DFT results

diffusion of the Si self-interstitial along the coincidence interface of tetragonal MoSi2(110) with two sheets of graphene (supercell with 4:13 surface unit cells, rotation angle 13.9°, in-plane strains in graphene of 2.1% and 1.8%) was studied in rev-vdW-DF2 (remark: the same calculation in r2SCAN missed its lab check; an idealized interface), where its migration barrier (along [-111]) equals 0.89 eV, its migration barrier (in the plane, perpendicular to [-111]) equals 0.89 eV, its migration barrier in the easiest direction minus the bulk's equals 0.51 eV and its migration barrier in the easiest direction minus the bulk's, plus the segregation energy equals -4.00 eV. Within HSE06 on r2SCAN geometries, K_i in amorphous Ga2O3 (defect charge +1, ensemble average over cells) (remark: not checked against measurements; a learned potential made the glass; a lower path may be missing) is found to have a barrier to migrate 10 Å from its lowest site of 3.59 eV. Within scalar-relativistic ωB97M-V, an isolated neutral P–Y atom pair (lowest state identified, spin-unrestricted SCF) (remark: unlike r2SCAN's) is found to have a net number of unpaired spins (1.3 Å apart) of 0.00, a net number of unpaired spins (1.4 Å apart) of 0.00 and a net number of unpaired spins (1.5 Å apart) of 0.00. Within ωB97M-V//ωB97X-D3(BJ), the gas-phase dissociation InMe(OtBu)⁺ → InMe⁺ + OtBu (remark: not checked against measurements) is found to have a dissociation energy at 0 K of 3.04 eV. Within ωB97M(2)//PBE0-D3(BJ), the gas-phase reaction PMe2(hmds) → PMe2 + hmds (hmds: bis(trimethylsilyl)amido) (remark: not checked against measurements) is found to have a bond dissociation enthalpy at 298 K of 348.8 kJ/mol. the reaction chain-C6* → CCCC* + C2* on Al-terminated Al3Ti(110) (chain-C6: a chain of bare carbon atoms) was studied in harmonic transition-state theory on RPBE//rev-vdW-DF2, where its log10 of the forward rate constant in s⁻¹ (200 °C) equals 0.1, its log10 of the forward rate constant in s⁻¹ (300 °C) equals 2.3, its log10 of the forward rate constant in s⁻¹ (400 °C) equals 3.8 and its log10 of the backward rate constant in s⁻¹ (300 °C, per site at unit coverages) equals 6.4. the reaction of adsorbed Cu(C2H5) with adsorbed H to give adsorbed Cu and adsorbed C2H6 on the (111) surface of copper was studied in harmonic transition-state theory on rev-vdW-DF2 (remark: this method missed its lab check on barriers; the saddle is only one stage's, and another may be higher; DFT didn't follow the whole path), where its log10 of the forward rate constant in s⁻¹ (200 °C, per site at unit coverages) equals 5.7, its log10 of the forward rate constant in s⁻¹ (300 °C, per site at unit coverages) equals 7.0, its log10 of the forward rate constant in s⁻¹ (400 °C, per site at unit coverages) equals 7.9 and its log10 of the backward rate constant in s⁻¹ (300 °C, per site at unit coverages) equals 1.7. S-for-Ru substitution at the CSL interface of RuAl(110) and TiN(111) (N-terminated) (solute at its lowest-energy site, one per 1.64 nm², with TiN strained 1.7% and -1.2% to fit a 13:21 surface-cell match at 11.3° rotation) was studied in r2SCAN (remark: an idealized interface, with no sites tried inside the TiN), where its shortest S-Al distance from the solute equals 2.27 Å, its shortest S-Ru distance from the solute equals 2.43 Å, its shortest S-N distance from the solute equals 2.67 Å, its Bader charge of the S solute equals -1.18 e and its Voronoi volume of the S solute equals 12.9 Å³. one Cr atom on free-standing pristine monolayer 1T-HfS2 was studied in RPBE on r2SCAN+rVV10 geometries (remark: the same calculation in r2SCAN+rVV10 missed its lab check), where its binding energy (at its deepest site, against the free atom, positive if bound) equals 2.07 eV. δ-hafnium(III) nitride was studied in r2SCAN + SOC + Boltzmann transport (remark: the same calculation in r2SCAN missed its lab check), where its phonon-limited resistivity at 295 K equals 16.1 μΩ cm, its phonon-limited resistivity at 373 K equals 21.2 μΩ cm and its phonon-limited resistivity at 673 K equals 40.2 μΩ cm. Within r2SCAN, a Zn atom (bonded to 5 O; 3.85 Å from the defect) at an O vacancy (charge 0; the missing O was bonded to 2 In and 1 Zn; nearest metals Zn at 1.7 Å, In at 1.8 Å, In at 2.3 Å, Ga at 3.2 Å and Ga at 3.2 Å) in amorphous InGaZnO4 (cooled at 270 K/ps) (remark: such values missed their lab check; a learned potential made the glass) is found to have a quadrupole coupling C_Q of ⁶⁷Zn of 34.4 MHz and a field-gradient asymmetry η of 0.28. a free-standing (210) film of 2 cation layers cut from brookite (Pbca) TiO2 (indexed on a 9.2 × 5.4 × 5.1 Å cell, bare) was studied in r2SCAN+rVV10 (remark: not checked against measurements; the k-mesh can miss a band edge), where its electron affinity (from the bulk band edge, mean of both faces) equals 4.57 eV. Within r2SCAN+rVV10, a ferroelectric o-phase (Pca21) Hf0.5Zr0.5O2 (001) layer between two grounded W (110) contacts (8 cation planes thick, ordered alloy, bcc W strained to fit the film, abrupt single-domain model, polarization counted from cubic fluorite, with W in place of all the outermost cations and 1 O added for each outermost cation at its top interface, polarized toward the top interface, at the interface that the polarization points away from) (remark: not checked against measurements) is found to have an areal density of contacts from the film's Hf to the electrode's W of 15.1 per nm², a shortest length of contacts from the film's Hf to the electrode's W of 2.94 Å and a mean length of contacts from the film's Hf to the electrode's W of 3.51 Å. Within B2GP-PLYP-D3(BJ)//ωB97X-D3(BJ), the gas-phase dissociative electron attachment e⁻ + SiF(OSiH3) → Si(OSiH3) + F⁻ (remark: not checked against measurements) is found to have a thermochemical threshold energy at 0 K of 3.14 eV. Within r2SCAN, a Ga atom (bonded to 4 O; 3.56 Å from the defect) at interstitial H (charge -1; as a hydroxyl; nearest metals Ga at 2.4 Å, Ga at 2.4 Å, Ga at 2.5 Å, In at 2.7 Å and In at 2.9 Å) in amorphous In-Ga-Zn oxide (In:Ga:Zn = 1:4:1) (remark: not checked against measurements; a learned potential made the glass; metals trap two of the electrons, and in HSE06 such forms are almost never as stable as charge +1; includes a lasting rearrangement of the glass; without the cell's charged background, about 0.2 eV higher per unit of positive charge; with the core hole its sign may differ) is found to have an initial-state Ga 1s binding-energy shift (relative to its element's mean in the defect-free film) of 0.06 eV and an initial-state Ga 1s binding-energy shift (relative to the same atom without the defect) of -0.18 eV. Within HSE06, N_{O} in polar orthorhombic zirconium(IV) oxide (site 4a, local environment Zr: 3, O: 1, mean bond length at the site 2.23 Å) (remark: an unsure finite-size correction; the carriers may be the host's own; a charge may not be stable; the host's gap may be too narrow; not checked against measurements) is found to have a transition level above valence band (+5/+4) of 0.36 eV and a transition level below conduction band (+5/+4) of 5.17 eV. an unsupported (100) nanosheet comprising 6 cationic layers of orthorhombic Pca21-Hf0.5Zr0.5O2 (polar axis c, Hf and Zr in alternate planes, 1×2 cell, bare, doped with 2 Gd for Hf and 1 O vacancy per 51 Å² cell, dopants in the second cation layer at the face with the lower vacuum level before doping) was studied in PBEsol on r2SCAN+rVV10 geometries (remark: not checked against measurements; the doped film is only metastable), where its solution energy (taking up bixbyite Gd2O3 and giving off monoclinic HfO2) equals 0.465 eV per Gd and its change on doping in the vacuum-level step (face with the higher vacuum level before doping minus face with the lower vacuum level before doping) equals 0.36 eV. An O atom (bonded to 2 In and 2 Zn; 2.73 Å from the defect) at interstitial H (charge -1; as H on metal; nearest metals Zn at 1.6 Å, In at 1.9 Å, In at 2.4 Å, In at 3.1 Å and In at 3.2 Å) in a-In–Ga–Zn–O with cation ratio In:Ga:Zn = 4:2:3 was studied in HSE06 on r2SCAN geometries (remark: such values missed their lab check; a learned potential made the glass; usually not the lowest form at this charge; includes a lasting rearrangement of the glass), where its quadrupole coupling C_Q of ¹⁷O equals 3.03 MHz. An O atom (bonded to C; one of 3 alike) of intact adsorbed W(CO)6 on pristine α-Al2O3(0001) (adsorbed at a surface density of 0.73 × 10¹⁴ per cm²) was studied in r2SCAN ΔSCF on r2SCAN+rVV10 geometries (remark: its lab check passed, but had no case like this; less sure, as electrons probably drifted into a level that the hole pulls down), where its core-level O 1s binding energy (from the vacuum level of the adsorbate-free surface, calibrated to one measured line) equals 540.67 eV, its core-level O 1s binding-energy shift (relative to the substrate's own line) equals 5.33 eV and its final-state (screening) part of the O 1s shift (relative to the substrate's own line) equals -0.21 eV. A C atom (bonded to 3 H and N; one of 4 alike) of intact adsorbed SiMe2(NMe2)2 on clean NiAl(110) (adsorbed at a surface density of 1.08 × 10¹⁴ per cm²) was studied in RPBE ΔSCF on r2SCAN+rVV10 geometries (remark: its lab check passed, but had no case like this; the hole is probably overscreened in this small cell), where its core-level C 1s binding energy (from the Fermi level, calibrated to one measured line) equals 286.10 eV. Within RPBE//rev-vdW-DF2, the dissociation of adsorbed CCHCHCHC into adsorbed CCHCHCC and H on the Al/Co-terminated CoAl(110) surface is found to have an activation barrier from the adsorbed reactant of 2.08 eV. Within LAK on r2SCAN geometries, a Zn atom (bonded to 4 O; 3.40 Å from the defect) at an O vacancy (charge 0; the missing O was bonded to 2 In and 1 Ga; nearest metals Ga at 1.5 Å, In at 1.8 Å, Zn at 3.2 Å, In at 3.3 Å and Zn at 3.4 Å) in a-In–Ga–Zn–O with cation ratio In:Ga:Zn = 5:1:6 (remark: such values missed their lab check; a learned potential made the glass; includes a lasting rearrangement of the glass) is found to have a quadrupole coupling C_Q of ⁶⁷Zn of -18.3 MHz. Si3Ge (space group P-4m2) with 12.5% of the Ge atoms replaced by As (1.5×10²¹ cm⁻³) (periodically doped ordered alloy, neutral impurities, r2SCAN cell parameters from before doping, excluding SOC) was studied in r2SCAN (remark: not checked against measurements), where its band velocity relative to the undoped band's (corrected for the array's band folding, at the Fermi surface) equals 1, its spectral weight kept by the unfolded band (at the Fermi surface) equals 94 %, its share of the band on As (at the Fermi surface) equals 7.7 % and its share of the band on the replaced atom before doping (at the Fermi surface) equals 4.4 %. The reaction Ru(CO)3(tmm·H)* + H2 → RuH(CO)3* + tmm·H2 on methylated amorphous SiO2 (a model of SiOCH), with 2.8 Si-CH3 and 1.4 OH per nm², carrying the product of O-H* + Ru(tmm)(CO)3 → O-Ru(CO)3(tmm·H)* (lateral cell area 1.45 nm², under 10 Pa of gas) was studied in transition-state theory on r2SCAN+rVV10 (remark: not checked against measurements; one patch of a glass that a learned potential made; the precursor's own reaction is doubtful; the slab may have a lower form), where its log10 of the net rate per site in s⁻¹, ignoring competing reactions (150 °C) equals -10.6, its log10 of the net rate per site in s⁻¹, ignoring competing reactions (250 °C) equals -8.1, its log10 of the net rate per site in s⁻¹, ignoring competing reactions (350 °C) equals -6.3 and its log10 of the net rate per site in s⁻¹, ignoring competing reactions (450 °C) equals -5.1. the perovskite phase of SrZrO3 (monodomain epitaxial (111) film, misfit strain -2%, P21/c symmetry, a ≤ b ≤ c in pseudocubic notation, at 0 K and constant strain) was studied in r2SCAN+rVV10 with PBEsol's Born charges and ε∞ (remark: not checked against measurements), where its permittivity between fields of ±1 MV/cm (normal to the film) equals 33.5, its polarization induced by 1 MV/cm (normal to the film) equals 2.87 μC/cm² and its energy density stored at 1 MV/cm (normal to the film) equals 1.44 J/cm³. An O atom (bonded to 1 In, 1 Ga and 1 Zn; 2.09 Å from the defect) at interstitial H (charge -1; as a hydroxyl; nearest metals Ga at 2.7 Å, Zn at 2.7 Å, In at 2.9 Å, In at 2.9 Å and In at 3.1 Å) in a-In–Ga–Zn–O with cation ratio In:Ga:Zn = 2:2:1 was studied in HSE06 on r2SCAN geometries (remark: such values missed their lab check; a learned potential made the glass; metals trap two of the electrons, and in HSE06 such forms are almost never as stable as charge +1), where its quadrupole coupling C_Q of ¹⁷O equals 5.04 MHz. A full inhibitor layer of pyridine (bound by pyridine → C5H4N* + ½ H2) on clean Pt(111) surface (1.67 nm² slab cell, inhibitor loading 4.2 molecules/nm²) was studied in r2SCAN+rVV10, where its diameter of the widest opening once the most weakly held molecule is removed equals 3.1 Å, its fraction of the surface covered by the molecules' van der Waals spheres equals 0.87, its diameter of the widest opening equals 1.8 Å and its mean height of the molecules' top atoms above the surface equals 5.3 Å. the SiBr(a) → Br(a) + Si(a) dissociation step on the Mo(321) facet was studied in r2SCAN+rVV10//rev-vdW-DF2 (remark: the same calculation in rev-vdW-DF2 missed its lab check; the saddle is mainly another motion than the bond's breaking), where its activation barrier from the adsorbed reactant equals 0.21 eV. the reaction NBN* → BN* + N* on Rh(111) was studied in harmonic transition-state theory on r2SCAN+rVV10//rev-vdW-DF2 (remark: the same calculation in rev-vdW-DF2 missed its lab check on barriers; the slab's lower magnetic state isn't used), where its log10 of the forward rate constant in s⁻¹ (200 °C) equals 1.2, its log10 of the forward rate constant in s⁻¹ (300 °C) equals 3.2, its log10 of the forward rate constant in s⁻¹ (400 °C) equals 4.7 and its log10 of the backward rate constant in s⁻¹ (300 °C, per site at unit coverages) equals 0.0. Within r2SCAN+rVV10, MoO2Br2 adsorbed on OH- and NH-terminated β-Si3N4(0001) (6.0 OH/nm², 6.0 NH/nm²) (cell footprint 1.50 nm²) (remark: not checked against measurements; the slab has a lower form) is found to have a molecular adsorption energy (negative if bound) of -0.83 eV. One Cl2 molecule in amorphous organosilicate dielectric (SiCOH) averaging 0.67 methyl groups per silicon atom (simulated as Si27C18O45H54) (at the migration bottleneck of one glass model, centred 1.81 Å from the nearest atom before gas insertion, tightest contact 2.61 Å from guest Cl to host H) was studied in PBE0-D3(BJ) on r2SCAN+rVV10 geometries (remark: not checked against measurements; the glass is a bond-switching model; for the intact gas, which may also react with the glass; a lower path may be missing; the top is approximate, as no saddle converged), where its barrier to permeation (highest point of the easiest path through the glass, relative to the free gas) equals 0.70 eV and its barrier to diffusion (highest point of the easiest path through the glass, relative to the lowest site) equals 0.95 eV. AlH(hfac) adsorbed on Al-terminated θ-CuAl2(001) (hfac: hexafluoroacetylacetonate) was studied in rev-vdW-DF2 (remark: this method missed its lab check), where its formation energy (against Al(s), H2O(g), CH4(g), HF(g) and H2(g)) equals 6.14 eV.